Computed values

Pt9Ge5As in Pm, close pair | HSE06 | average DOS within approximately ±0.4 eV of the Fermi level: 0.299 states/eV per atom
monoclinic La-Ni-Al compound LaNiAl in #14, Sn_Al, substitution level 1/8 | r2SCAN+SOC | average DOS within approximately ±0.4 eV of the Fermi level: 0.538 states/eV per atom
triclinic Ag-Zn-Ga compound Ag5Zn2Ga4 in #2, V_Ag^0 (site 3 of 3), supercell size: 33 atoms | SOGGA | average DOS within approximately ±0.4 eV of the Fermi level: 0.284 states/eV per atom
AgZnBi in C2/m | SCAN+rVV10 | average DOS within approximately ±0.4 eV of the Fermi level: 0.263 states/eV per atom
rhombohedral Zr2TiMoC4 (zirconium titanium molybdenum carbide) in #160, Ge_C (next to 3 Mo and 3 Zr), substitution level 1/16 | GGA-PBEsol (remark: doubtful: the cell, or its vacuum, may be too small for this result) | average DOS within approximately ±0.4 eV of the Fermi level: 0.236 states/eV per atom
Ti3Fe2Zn in P4/mmm | GGA-PBEsol | average DOS within approximately ±0.4 eV of the Fermi level: 0.656 states/eV per atom
tetragonal W-Ru-Ni compound W2RuNi in #123, Ir_Ru, substitution level 1/8 | r2SCAN+SOC | average DOS within approximately ±0.4 eV of the Fermi level: 0.546 states/eV per atom
tetragonal Ba-Sr-Ga-In compound BaSrGa6In2 in #99 | r²SCAN (remark: doubtful) | average DOS within approximately ±0.4 eV of the Fermi level: 0.299 states/eV per atom
1T-NbTe2 in P-3m1, Pb substituting for Nb, 11.1% Pb | LDA (remark: doubtful: the cells may differ in a second way, such as a distortion that only some of them made, so their differences needn't come from the stated change) | average DOS within approximately ±0.4 eV of the Fermi level: 0.517 states/eV per atom
IrCoPbO6 in P-31m | r²SCAN (remark: doubtful) | average DOS within approximately ±0.4 eV of the Fermi level: 0.608 states/eV per atom | spin polarization P close to the Fermi level: -22.15 %
trigonal Y9Al3N2 (yttrium aluminum nitride) in #164, V_Al^0 (site 2 of 2), supercell size: 28 atoms | r²SCAN | average DOS within approximately ±0.4 eV of the Fermi level: 0.759 states/eV per atom
hexagonal ordered PtTe0.5Se0.5 in #187 | SCAN | average DOS within approximately ±0.4 eV of the Fermi level: 0.537 states/eV per atom